DFT results

When decohesion at a (0001) layer of tellurium atoms substituting for ruthenium in hexagonal ruthenium (Ru) (space group #194) (3.95 Te atoms/nm² (1 per 4 primitive surface cells), charge-neutral supercell, cleaved between atomic layers 2.13 Å apart) is calculated with r2SCAN+rVV10 on r2SCAN geometries (remark: the same calculation in r2SCAN missed its lab check), the change in relaxed cleavage energy per tellurium atom (energy of segregation from the crystal to the cleaved surface, negative means embrittlement) is -2.97 eV and the relative shift of the relaxed separation work from the pure-crystal value is -28.8 %.